formula  method  log10(D_app [m²/s])
H in Mo containing 150 ppm Sc at 95 °C  PBE with harmonic transition-state theory and trapping  -9.396